Computed values

(2×1)-reconstructed Ge(100) surface with each dimer atom capped by a single H, etch step (*Ge)2GeF2 + HF(g) + H2O(g) → (*Ge)GeF3 + *GeH + H2O(g) (HF breaking the Ge-Ge back bond, with H2O as the proton's relay; once the site has reacted with 1 HF), 1.28 nm² surface cell by r2SCAN+rVV10 (remark: so low a frequency is only rough) -> lower-bound value of the transition structure's imaginary frequency 67 cm^-1
noncrystalline SiO2 surface with 4.1 OH per 100 Å², etch step (*O)3SiF + PF5(g) → (*O)2SiF2 + *OPF4 (PF5 breaking the Si-O back bond), site: Si, initial bonds: F 1.56 Å, O 1.61 Å, O 1.62 Å, O 1.63 Å, bond broken: 1.61 Å, cell area: 1.45 nm² by r2SCAN+rVV10 (remark: one patch of a glass that a learned potential made; one site of one small amorphous model; the surface is metastable, as it has a lower form; so low a frequency is only rough) -> lower-bound value of the transition structure's imaginary frequency 47 cm^-1